First-principles data

At the EAM (force field) level, MoAgPt (Cmmm) (remark: doubtful: it relaxed to a cell whose proportions differ from the given one's by over 8%) shows a G_H of 32.60 GPa, a VRH-averaged elastic modulus E of 90.55 GPa, a Poisson's ratio (Hill) of 0.389, a longitudinal wave velocity of the polycrystalline aggregate of 3.608 km/s, a polycrystalline transverse sound velocity of 1.538 km/s and a Debye temperature from elastic constants of 205.3 K.